Computed values

compound, space group, functional, result
olivine-type lithium tetraiodozincate, -, r2SCAN+rVV10, calculated E_gap 3.7 eV
Na₂GaF₅, Cmcm, r2SCAN + SOC, SOC-induced valence-band spin splitting 0.00 meV; valence-band spin-splitting coefficient α 0.00 eV Å; energy separation of the spin-split conduction bands 0.00 meV; spin-splitting coefficient α for conduction electrons 0.00 eV Å